Computed values

An O atom (bonded to 2 In and 1 Zn; 3.15 Å from the defect) at an O vacancy (charge +2; the missing O was bonded to 3 Ga; nearest metals Ga at 2.5 Å, Ga at 2.6 Å, Ga at 2.8 Å, Zn at 3.5 Å and Ga at 3.6 Å) in non-crystalline In–Ga–Zn oxide with [In]:[Ga]:[Zn] = 1:2:1 was studied in r²SCAN (remark: such values missed their lab check; a learned potential made the glass; includes a lasting rearrangement of the glass), where its electric quadrupole coupling constant C_Q of the O-17 nucleus equals 5.27 MHz and its electric field gradient asymmetry parameter equals 0.46. Within scalar-relativistic ωB97M-V, an isolated pair of neutral Pd and Ta atoms (lowest electronic state found, relative to the separate atoms) (remark: not checked against measurements) is found to have an interatomic potential energy U(r) at r = 0.9 Å of 385.1 eV and an interatomic potential energy U(r) at r = 1 Å of 231.5 eV.